unsupported 4-cation-layer HfO$_{2}$ (011) slab cleaved from the monoclinic P21/c phase, unpassivated | LDA on r2SCAN+rVV10 geometries (remark: not checked against measurements) | specific surface energy (mean of both faces) 1.76 J/m^2 | ΔE vs. bulk monoclinic (P21/c) 1022.0 meV per cation | absolute vacuum-level difference between the two surfaces 0.00 eV
unsupported 6-cation-layer Hf$_{0.5}$Zr$_{0.5}$O$_{2}$ (010) slab cleaved from the monoclinic P21/c phase, alternating Hf/Zr layers, coverage of 4 H$_{2}$O per 27 Å² surface cell on each side | r2SCAN+rVV10 (remark: this method missed its lab check) | specific surface energy (mean of both faces, relative to the crystal and free H2O at 0 K) -1.08 J/m^2 | reaction energy per H$_{2}$O taken up by the bare film (negative if exothermic) -1.148 eV
vacuum-separated ZrO$_{2}$ (100) slab containing 4 cation planes and constructed from the non-centrosymmetric orthorhombic structure (space group Pca2_1), bare slab, in-plane cell relaxed, areas taken before relaxation, polar axis [001] | one-shot HSE06 on r2SCAN+rVV10 orbitals and geometries (remark: not checked against measurements) | specific surface energy (mean of both faces) 1.70 J/m^2 | ΔE vs. bulk monoclinic (P21/c) 746.8 meV per cation | energy of the uncleaved crystal above the bulk monoclinic phase (space group P21/c) 62.4 meV per cation